Simulation summary

| formula | symmetry | method | shear modulus of elasticity [GPa] | Young's modulus E [GPa] |
|---|---|---|---|---|
| cubic U2FeOs | P213, cubic | DFT-r2SCAN | 44 | 120 |
| tetragonal thallium tetrafluoroaluminate (TlAlF4) | P4/mmm, tetragonal | r²SCAN+rVV10 | 35 | 90.7 |